| formula | space group | system | method | workfunction [eV] |
|---|---|---|---|---|
| ZnAl4 intermetallic | R-3m, No. 166 | (01-15) face | DFT-r2SCAN | 4.09 |
| V3WRe5Al intermetallic | I4/mmm, No. 139 | (1 0 0) face | DFT (LDA) | 5.13 |
| tungsten cobalt germanide (W2Co3Ge) | P63/mmc, No. 194 | (10-10) face, non-spin-polarized | DFT-PBEsol | 4.85 |
| AgNb2Se4 | R-3m | (0001) surface | r2SCAN+rVV10 | 5.54 |
| hafnium titanium nitride (HfTi4N4) | I4/m, No. 87 | (3 1 0) face | DFT-r2SCAN | 3.02 |
| tantalum beryllium silicide (Ta3Be2Si) | Cmcm, No. 63 | (1 1 2) face | DFT (LDA) | 4.43 |
| Ti3Si | Pm-3m | (111) surface | DFT-r2SCAN | 4.25 |
| TaNiB2 | Cmcm | (131) surface, no spin | DFT-PBEsol | 4.84 |
| Ti3C2N | P4/nmm, No. 129 | (0 0 1) face | DFT-r2SCAN | 2.88 |
| nickel gallium germanide (Ni2Ga2Ge) | P63/mmc, No. 194 | (10-12) face, non-spin-polarized | DFT-r2SCAN | 4.36 |
| chromium titanium nitride (CrTi2N3) | Immm, No. 71 | (1 3 0) face | DFT-r2SCAN | 3.24 |
| La2CuTe | R-3m | (10-17) surface | DFT-r2SCAN | 3.35 |
| scandium tungsten boride (Sc2WB3) | Cmcm, No. 63 | (0 1 0) face | DFT-r2SCAN | 3.29 |
| Ra2N | P-3m1 | (01-13) surface | r2SCAN+D4 | 2.23 |
| Pt5Si4 | I4/m | (121) surface | DFT-r2SCAN | 4.89 |
| lanthanum nickel oxide (La3Ni4O12) | R-3c, No. 167 | (01-12) face | DFT-r2SCAN | 4.71 |
| PdInSn intermetallic | Cmce, No. 64 | (1 0 1) face | DFT-r2SCAN | 4.50 |
| KNa3 intermetallic | P63/mmc, No. 194 | (0001) face | DFT-r2SCAN | 2.64 |
| hafnium nickel phosphide (HfNiP) | Pnma, No. 62 | (2 1 0) face, non-spin-polarized | DFT-r2SCAN | 3.92 |
| Nb4CoGa intermetallic | P4/mcc, No. 124 | (1 0 0) face, non-spin-polarized | DFT-r2SCAN | 4.24 |
| La3Te3S | R3c, No. 161 | (11-20) face | r2SCAN+rVV10 | 3.78 |
| lanthanum platinum germanide (LaPtGe) | I41md, No. 109 | (1 1 0) face | DFT-PBEsol | 3.68 |
| bismuth scandium telluride (BiSc5Te4) | Immm, No. 71 | (0 1 0) face | r2SCAN+rVV10 | 3.23 |
| V6TcRh intermetallic | I4/mmm, No. 139 | (1 1 2) face | DFT-r2SCAN | 4.03 |
| Rh2MnSi | Fm-3m | (210) surface | DFT-r2SCAN | 4.18 |
| lead tantalum sulfide (Pb2TaS2) | P63/mmc, No. 194 | (0001) face | vdW-DF3-opt2 | 3.36 |
| Ti4CuGa11 intermetallic | I4/mmm, No. 139 | (1 1 1) face | DFT-r2SCAN | 4.41 |
| hafnium carbide (Hf2C) | P-3m1, No. 164 | (0001) face | DFT-r2SCAN | 4.71 |
| manganese iron boride (MnFe2B) | Pnma, No. 62 | (2 1 0) face | DFT-r2SCAN | 3.71 |
| SrAl3 | Cmcm | (100) surface | DFT-r2SCAN | 3.30 |
| tungsten iridium nitride (W2IrN) | P-6m2, No. 187 | (0001) face | DFT-r2SCAN | 5.70 |
| lanthanum cobalt carbide (La3CoC4) | C2/m, No. 12 | (1 0 0) face, non-spin-polarized | r2SCAN+rVV10 | 2.70 |